Computed values

monoclinic Ba2Pd6BAs (C2/m), neutral H at an interstitial site, 30-atom cell by LDA => density of states N(E) averaged over approximately E_F ± 0.4 eV 0.490 states/eV per atom
tetragonal intermetallic Y2PtAl (P4/mmm), neutral antisite Y on the Al sublattice, 32-atom cell by HSE => density of states N(E) averaged over approximately E_F ± 0.4 eV 0.457 states/eV per atom
Y2Cu3Si (Pmm2), Al substituting for Si, 1 in 4 by r²SCAN => density of states N(E) averaged over approximately E_F ± 0.4 eV 0.539 states/eV per atom
monoclinic intermetallic Ni4Au2Sn7 (C2/m) by GGA-PBEsol => density of states N(E) averaged over approximately E_F ± 0.4 eV 0.380 states/eV per atom, isotropic shear modulus μ (Hill approximation) 45.31 GPa, VRH-averaged elastic modulus E 118.9 GPa, ν_VRH 0.312, polycrystalline longitudinal sound velocity 4.115 km/s, transverse elastic wave velocity in the polycrystal 2.150 km/s
orthorhombic Hf8InGaC4Te2 (Imm2) by N12 => density of states N(E) averaged over approximately E_F ± 0.4 eV 0.266 states/eV per atom
tetragonal ordered Ta0.5Nb0.5W3 (P4/mmm), neutral W vacancy (site 1 of 3), 32-atom cell by HSE => density of states N(E) averaged over approximately E_F ± 0.4 eV 0.469 states/eV per atom
rhombohedral hafnium indium nitride Hf2InN (R3m), neutral Hf vacancy (site 2 of 2), 28-atom cell by r²SCAN+D3(BJ)-ATM => density of states N(E) averaged over approximately E_F ± 0.4 eV 0.339 states/eV per atom
triclinic calcium rhodium arsenide Ca2Rh2As (P-1) by r²SCAN => density of states N(E) averaged over approximately E_F ± 0.4 eV 0.324 states/eV per atom
Hf4C2SiGe (P-6m2), neutral Si vacancy, 32-atom cell by HSE => density of states N(E) averaged over approximately E_F ± 0.4 eV 0.315 states/eV per atom
tetragonal scandium iron sulfide Sc2FeS4 (I4_1/amd), Al substituting for Fe, 1 in 4 by GGA-PBEsol => density of states N(E) averaged over approximately E_F ± 0.4 eV 0.434 states/eV per atom, spin polarization around the Fermi energy -89.76 %, net spin magnetisation per cell 11.12 μ_B, maximum local spin moment 3.078 μ_B
cubic intermetallic La2RuPd (Fm-3m) by TM => density of states N(E) averaged over approximately E_F ± 0.4 eV 0.605 states/eV per atom
Ca4In2O (I41/amd), Pb substituting for Ca (13-fold site), 1 in 16 by optB88-vdW => density of states N(E) averaged over approximately E_F ± 0.4 eV 0.372 states/eV per atom
La2Co3NiSi4 (P-4m2), neutral Ni-on-Co antisite (site 1 of 3), 30-atom cell by r²SCAN+rVV10 => density of states N(E) averaged over approximately E_F ± 0.4 eV 0.578 states/eV per atom, spin polarization around the Fermi energy 13.43 %, net spin magnetisation per cell 8.999 μ_B, maximum local spin moment 1.222 μ_B
monoclinic intermetallic Mg8Ni5PdCu2 (P2/m) by HSE => density of states N(E) averaged over approximately E_F ± 0.4 eV 0.373 states/eV per atom
Sr2Mg4InGe3 (P-4m2), neutral Ge vacancy (4-fold site), 30-atom cell by HSE => density of states N(E) averaged over approximately E_F ± 0.4 eV 0.222 states/eV per atom
Y2Pd3RhGe4 (C222), In substituting for Pd (4-fold site), 1 in 9 by GGA-PBEsol (remark: doubtful: it relaxed to a cell whose proportions differ from the given one's by over 8%) => density of states N(E) averaged over approximately E_F ± 0.4 eV 0.498 states/eV per atom
Heusler TiCu2Al, In substituting for Al, 1 in 8 by r²SCAN => density of states N(E) averaged over approximately E_F ± 0.4 eV 0.426 states/eV per atom
full-Heusler Co2FeAl, As substituting for Al, 1 in 8 by r²SCAN => density of states N(E) averaged over approximately E_F ± 0.4 eV 0.241 states/eV per atom, spin polarization around the Fermi energy 46.32 %, net spin magnetisation per cell 42 μ_B, maximum local spin moment 2.955 μ_B
monoclinic intermetallic Ca2La2Ir (P2/m), Pt substituting for Ir, 1 in 6 by optB88-vdW => density of states N(E) averaged over approximately E_F ± 0.4 eV 0.958 states/eV per atom
La2H5 (I41/amd) by MS1 => density of states N(E) averaged over approximately E_F ± 0.4 eV 0.165 states/eV per atom
cubic intermetallic ScZrRh2 (Fm-3m), Nb substituting for Zr, 1 in 8 by HSE => density of states N(E) averaged over approximately E_F ± 0.4 eV 0.647 states/eV per atom
NiCu4Al2 (R3m) by r²SCAN => density of states N(E) averaged over approximately E_F ± 0.4 eV 0.399 states/eV per atom
Ta3B2 (P4/mbm), Ti substituting for Ta (12-fold site), 1 in 18 by GGA-PBEsol => density of states N(E) averaged over approximately E_F ± 0.4 eV 0.324 states/eV per atom
Mg3Y3RhCuZn (P3) by r²SCAN+SOC => density of states N(E) averaged over approximately E_F ± 0.4 eV 0.742 states/eV per atom